tetragonal SrIrAl4Si2 (P4/mmm) / r²SCAN / interband imaginary permittivity ε″ at 3 eV 15 / interband imaginary permittivity ε″ at 5 eV 9.1
orthorhombic Pd3Pb2As (Cmc21) / r²SCAN / stiffness matrix element C44 50.4 GPa / stiffness matrix element C55 30.7 GPa / stiffness matrix element C66 24.2 GPa
monoclinic Sr4Ga(CN2)N3 (P21/c) / r²SCAN / mean atoms-in-molecules (AIM) charge on Sr 1.49 e / mean atoms-in-molecules (AIM) charge on Ga 1.20 e / mean atoms-in-molecules (AIM) charge on C 1.62 e / mean atoms-in-molecules (AIM) charge on N -1.75 e
C10H9BrRu (P21/m) / r2SCAN + SOC / valence-band spin splitting 0.00 meV / spin-splitting parameter α of the valence band 0.00 eV Å / conduction-band spin splitting 0.00 meV / conduction-band spin-splitting constant α 0.00 eV Å
orthorhombic Ag2NiF4 (Pbam) / r2SCAN+U / shear modulus 21.0 GPa / Young's modulus E 57.5 GPa / Poisson's ratio 0.37 / mass density 6.45 g/cm³ / bulk modulus 65.2 GPa / universal anisotropy 0.91
tetragonal HfFe4P2 (P42/mnm) / r²SCAN / ρ × λ (worst axis) 18.9 ×10⁻¹⁶ Ω m² / spin polarization of the current 25 %
MoMn4Ir (F-43m) / r²SCAN / R(450 nm) 61 % / R(550 nm) 63 % / R(633 nm) 64 % / R(650 nm) 64 %
monoclinic RhBiSb (P21/c) / r²SCAN / ρ × λ (worst axis) 129 ×10⁻¹⁶ Ω m²